DFT results

Within SCAN, cubic Ni2InSn in Fm-3m, cubic ((001) plane strained biaxially by +1%) is found to have a density of states within about 0.2 eV of the Fermi level of 0.325 states/eV per atom and a mean Fermi velocity of 8.087 10⁵ m/s.
Fe2MnPt3Ni2 in Pmmm was studied in PW91, where its density of states within about 0.2 eV of the Fermi level equals 0.844 states/eV per atom, its spin polarisation near the Fermi level equals -32.83 % and its largest spin moment on one atom equals 3.309 μB.
Within DFT-PBE, rhombohedral PbSnSbBi in R3m, rhombohedral (0.5 GPa) is found to have a density of states within about 0.2 eV of the Fermi level of 0.540 states/eV per atom and a mean Fermi velocity of 6.740 10⁵ m/s.
tetragonal TiMoN in I-4m2, tetragonal (fixed WMoN cell) was studied in DFT-PBE, where its density of states within about 0.2 eV of the Fermi level equals 0.544 states/eV per atom.